Crystal; Symmetry; Method; Volume [Å³ per atom]
Cd4SeS3; Pm-3m, cubic; PBEsol; 20